Within GGA-PBE, tetragonal Ge2LaNi2 [No. 139] (-0.5% uniaxial strain parallel to [001]) is found to have a density of states within about 0.2 eV of the Fermi level of 0.777 states/eV per atom. Within GGA-PBEsol, cubic GeNb [No. 225] is found to have a volume of 18 Å³ per atom. BN [Fmm2] (at 3 GPa) was studied in HSE, where its theoretical band gap equals 4.2 eV. In experiments on BN (hexagonal (α-BN), P63/mmc) at ambient pressure, the band gap is 6.0 eV (approximate). cubic ordered GaSb0.25As0.75 [No. 215] was studied in r²SCAN, where its density equals 5.359 g/cm³, its mean distance to the nearest neighbour equals 2.493 Å, its lattice constant a equals 5.787 Å and its mean distance from the Ga site to its 4 nearest neighbours equals 2.507 Å.